Calculated properties

| compound | symmetry | system | functional | remark | result |
|---|---|---|---|---|---|
| Pd2InAl | P4/mmm | (110) surface, 13.0 Å film | r2SCAN+SOC | doubtful: it includes the strain energy of another functional's geometry | surface energy 1.1 J m-2 |
| tetragonal Cu4Ti2ZrHfSi8 | I4mm | - | r²SCAN | - | average volume per atom 14 Å³ per atom |
| monoclinic RhIrW | P2_1/m | (010) surface plane, t_film = 10.8 Å | r2SCAN+SOC | - | DOS within ~0.2 eV of E_F 0.932 states/eV per atom |
| tetragonal Sn4AuNi | P4/mmm | neutral tin-on-gold antisite defect, 24-atom cell, chemical potentials of the pure elements | BEEF-vdW | doubtful: it includes the strain energy of another functional's geometry | E_f 1.5 eV |